Within r2SCAN+rVV10, I4/mcm Fe2B(101) on Fm-3m PbS(110) is found to have a d_min (film–substrate) of 1.98 Å and an interface dipole (ID) of 0.275 eV.
Within r2SCAN+rVV10, body-centered tetragonal In(001) grown on enargite-type Cu3PSe4(110) is found to have a d_min (film–substrate) of 2.63 Å and an interface dipole (ID) of -0.258 eV.